| Formula | Symmetry | Functional | Computed smallest direct gap [eV] |
|---|---|---|---|
| ordered Cd0.5Hg0.25Zn0.25Se | Pm, monoclinic | HSE06@PBE | 1.040 |
| RbTaI6 | C2/m | LDA | 0.960 |